Calculated properties

## monoclinic HfO2, Zr_Hf–Vac_O pair, on the O site with 4 Hf neighbours at a mean 2.20 Å, net spin 1 μB at charge +1 and 0 μB at charge 0, in a metastable form at charge +1
HISS results
remark: such values missed their lab check
vertical emission energy for recombination of a conduction band electron with the defect in charge state +1: 1.26 eV
vertical optical transition energy for electron ionization at q = 0: 3.32 eV